With r²SCAN+U+rVV10, we obtain for KCu₆O₈ (space group C2/m, monoclinic) a theoretical least direct gap of 0.62 eV.
With HSE, we obtain for LaAl₃O₆ (space group C2/c, monoclinic) a theoretical least direct gap of 5.79 eV, a theoretical band gap with spin-orbit coupling of 5.74 eV, a density of 4.01 g/cm³ and an energy above competing phases of 83 meV/atom.
Calculations on Cd₃BeO₄ (space group Pmn2₁, orthorhombic) with HSE yield a theoretical least direct gap of 1.84 eV and a theoretical band gap with spin-orbit coupling of 1.83 eV.
With HSE, we obtain for Lu₆PtI₁₀ (space group P1̄, triclinic) a theoretical least direct gap of 1.53 eV and a theoretical band gap with spin-orbit coupling of 1.41 eV.
With HSE, we obtain for BaBiMn₃AlO₇ (space group P31c, trigonal) a theoretical least direct gap of 3.27 eV, a density of 5.68 g/cm³ and an energy above competing phases of 58 meV/atom.
With HSE, we obtain for AcSb (space group Fm3̄m, cubic) a theoretical least direct gap of 0.63 eV and a theoretical band gap with spin-orbit coupling of 0.00 eV.
Calculations on Ba₇I₂F₁₂ (space group P3̄m1, trigonal) with r²SCAN yield a theoretical least direct gap of 3.50 eV.
Calculations on Ra₂ScZrO₅F (space group P4mm, tetragonal) with HSE yield a theoretical least direct gap of 4.59 eV, a density of 7.55 g/cm³ and an energy above competing phases of 39 meV/atom.
With HSE, we obtain for Ge₅TeSe₄ (space group C2/m, monoclinic) a theoretical least direct gap of 0.34 eV.
With HSE, we obtain for MgIn₂Te₄ (magnesium indium telluride) (space group P4̄2c, tetragonal) a theoretical least direct gap of 1.62 eV.
With HSEsol, we obtain for Ba2PbWO6 (space group C2/m) a theoretical least direct gap of 2.88 eV, a theoretical band gap with spin-orbit coupling of 2.50 eV, a density of 8.09 g/cm³ and an energy above competing phases of 69 meV/atom.
With HSE06+D3, we obtain for Cd₅(SH)S₄Cl (space group Pm, monoclinic) a theoretical least direct gap of 2.47 eV, a theoretical band gap with spin-orbit coupling of 2.45 eV, a density of 4.46 g/cm³ and an energy above competing phases of 22 meV/atom.